Calculated properties

a P vacancy near the interface of Al2O3 on In-terminated InP(001), 2.0 Å into the InP from interface 1, the upper cation-terminated (001) face of InP against Al2O3, at a site bonded to 4 In | TASK (remark: one site in one model; shallow levels aren't counted; includes a wider rearrangement of the stack; a charge may be bound only by the small cell) | preferred charge state in the p-type limit (Fermi level at the InP VBM): 1 e | stable charge state at the CBM of InP: -1 e